DFT results

La impurity in NbAl3 in #139 (chemical potentials bounded by the elemental phases or spontaneous vacancy formation, competing compounds not considered) was studied in r2SCAN (remark: this method missed its lab check), where its equilibrium activation energy of diffusion by Al vacancies, from its most stable site (Nb-rich) equals 3.05 eV and its equilibrium activation energy of diffusion by Al vacancies, from its most stable site (Al-rich) equals 5.80 eV.